PtB(100) surface [I4/mmm, No. 139], 3.8 Å thick film
functional: TM
remark: doubtful
density of states within about 0.2 eV of the Fermi level: 0.482 states/eV per atom

CaIrGa3(100) surface [I4mm, No. 107], 6.3 Å thick film
functional: DFT-HSE06
density of states within about 0.2 eV of the Fermi level: 0.417 states/eV per atom